When a free-standing HfO$_2$ slab (parent phase: polar orthorhombic Pca21, orientation: (111), cation layers: 10) (polarization along c, 1 F⁻ adsorbed on the positive surface and 1 O replaced by F on the negative surface per 45 Å² cell) is calculated with r2SCAN+rVV10 (remark: not checked against measurements), the average bond length in cation layer 7 from the positive polar surface is 2.131 angstrom, the average bond length in cation layer 8 from the positive polar surface is 2.130 angstrom, the average bond length in cation layer 9 from the positive polar surface is 2.130 angstrom and the average bond length in cation layer 10 from the positive polar surface is 2.105 angstrom.